Q: What does HSEsol give for LaHTe [P63/mmc, #194]?
A: The heat of formation is -1.5 eV/atom.

Task: estimate the r2SCAN+U result for LiZn2V3O8 [C2/m, #12].
Answer: atomic volume 10 Å^3/atom

Q: What does r2SCAN+U+rVV10 give for Tl2NiMnBr6 [P21/c, #14]?
A: The theoretical density is 6.08 g/cm3 and the E_hull (compound itself excluded from the hull) is 42 meV per atom.

Q: What does r2SCAN+rVV10 give for PaON [Pnma] (no spin)?
A: The bulk modulus B0 is 206 GPa.

Task: estimate the DFT-r2SCAN result for EuAc3O4S2 [P3m1, #156] (remark: the magnetic order is undecided).
Answer: maximum magnetic moment on an individual atom 6.04 μB, magnetization 0.33 T and energetic preference for ferromagnetism over the lowest-lying alternative ordering 0.0 meV per magnetic atom

Task: estimate the DFT-r2SCAN result for TlCa2AsTe4 [Cm, #8].
Answer: heat of formation -1.0 eV/atom

Task: estimate the DFT-r2SCAN result for HfNi3H4 [P63mc, #186].
Answer: heat of formation -0.2 eV/atom

Task: estimate the DFT-r2SCAN result for zinc-blende CdTe.
Answer: electronic part of the relative permittivity at the r²SCAN level 7.53
When CdTe (F-43m) is measured, the electronic permittivity is 7.1 (zincblende, 300 K).

Q: What does DFT-r2SCAN give for Ca3NpN4 [I4/mmm]?
A: The atomic volume is 15 Å^3/atom.

Task: estimate the DFT-HSE06 result for KAlH4 [I41/amd].
Answer: theoretical direct band gap 5.55 eV and theoretical density 1.25 g/cm3
When KAlH4 (Pnma) is measured, the density is 1.24 g/cm³.

Task: estimate the DFT-r2SCAN result for TiMn4BeGa2 [I41/amd].
Answer: magnetization M 1.4 μB per atom

Task: estimate the DFT-PBE result for LiRhBe8 [P-6m2, #187].
Answer: magnetization M 0.0 μB per atom

Q: What does optB86b-vdW give for Na4PdSe3 [Immm, #71]?
A: The magnetization M is 0.0 μB per atom.

Q: What does DFT-HSE06 give for KSiBO4 [Cm, #8]?
A: The theoretical direct band gap is 6.97 eV, the theoretical density is 2.84 g/cm3 and the E_hull (compound itself excluded from the hull) is 14 meV per atom.

Task: estimate the DFT-r2SCAN result for KNi4Se3 [P4/mmm, #123].
Answer: theoretical density 5.99 g/cm3, E_hull (compound itself excluded from the hull) 94 meV per atom, cohesive energy Ec 3.80 eV/atom and density of states at the Fermi energy 0.80 per eV per atom

Task: estimate the DFT-r2SCAN result for EuAl(BO3)2 [R-3].
Answer: maximum magnetic moment on an individual atom 6.00 μB, magnetization 0.70 T and energetic preference for ferromagnetism over the lowest-lying alternative ordering 1 meV per magnetic atom

Task: estimate the DFT-r2SCAN result for Ba2SrMoO6 [P21/c, #14].
Answer: theoretical density 5.83 g/cm3, E_hull (compound itself excluded from the hull) -16 meV per atom and cohesive energy Ec 5.72 eV/atom

Task: estimate the r2SCAN+rVV10 result for SbF3 [C2/m, #12].
Answer: theoretical density 3.88 g/cm3, E_hull (compound itself excluded from the hull) 118 meV per atom and cohesive energy Ec 3.76 eV/atom
Experiment gives SbF3 (Ama2) a cohesive energy of 352 kcal/mol, or 3.82 eV per atom (298 K). Experiment gives SbF3 (orthorhombic, Ama2) a density of 4.38 g/cm³ (298 K).

Task: estimate the RPBE against the same mixture result for LiSr2FeN2 [P42/mnm, #136] (compare: mixture).
Answer: RPBE energy relative to the mixture of competing phases 18 meV per atom

Q: What does DFT-r2SCAN give for GdSi2 [P6/mmm]?
A: The atomic volume is 19 Å^3/atom.

Task: estimate the DFT-PBE result for Rb3AgSn4 [Pmmn].
Answer: theoretical density 4.21 g/cm3, E_hull (compound itself excluded from the hull) -55 meV per atom and cohesive energy Ec 2.47 eV/atom

Q: What does DFT-r2SCAN give for Li6BeMoO6F2 [Fm-3m, #225]?
A: The theoretical density is 3.82 g/cm3, the E_hull (compound itself excluded from the hull) is 176 meV per atom and the cohesive energy Ec is 4.77 eV/atom.

Q: What does r2SCAN+U give for LiNi3Si2O8 [R-3m, #166]?
A: The magnetization M is 0.4 μB per atom.

Q: What does DFT-r2SCAN give for CeMn3Rh3As4 [P-6m2, #187]?
A: The magnetization M is 0.0 μB per atom.

Task: estimate the DFT-r2SCAN result for Fe2O3 [Cm, #8].
Answer: maximum magnetic moment on an individual atom 3.76 μB
In the lab, Fe2O3 (α, corundum, R-3c) shows an ordered moment of 5 μB (for Fe).

Task: estimate the PBEsol against the same mixture relaxed again result for Cs3SrBr5 [C2/c, #15] (compare: mixture).
Answer: formation energy with respect to competing phases (PBEsol) -2 meV per atom

Q: What does r2SCAN+U+rVV10 give for Mn2FeCl6 [C2/m, #12]?
A: The maximum magnetic moment on an individual atom is 4.49 μB, the magnetization is 0.00 T and the energetic preference for ferromagnetism over the lowest-lying alternative ordering is -1 meV per magnetic atom.

Task: estimate the r2SCAN+U result for KCuMn2O6 [C2/m, #12].
Answer: maximum magnetic moment on an individual atom 2.68 μB, magnetization 0.00 T and energetic preference for ferromagnetism over the lowest-lying alternative ordering -73 meV per magnetic atom

Q: What does r2SCAN+U give for CuSc2TiO6 [P21/c]?
A: The heat of formation is -3.1 eV/atom.

Task: estimate the r2SCAN+U result for Cs2CaCoO4 [I-4, #82].
Answer: heat of formation -1.8 eV/atom

Q: What does a learned potential, harmonic, on a structure that the potential relaxed and DFT didn't give for Rb3Co2O5 [Ama2, #40]?
A: The MLIP-predicted lowest ω_opt(Γ) (< 0 if imaginary) is 25 cm⁻¹, the maximum phonon frequency at Γ from a machine-learned interatomic potential (no NAC) is 740 cm⁻¹, the phonon ω_min over cell-doubling q (ML potential, < 0 if imaginary) is -13 cm⁻¹, the imaginary soft-mode frequency from an ML potential (most negative value, 0 if none) is -13 cm⁻¹ and the maximum phonon frequency (machine-learning potential) is 740 cm⁻¹.

Task: estimate the DFT-HSE06 result for BaSnS2 [Cc].
Answer: theoretical energy gap 2.3 eV
As measured, BaSnS2 (monoclinic, P21/c) has a band gap of 2.4 eV.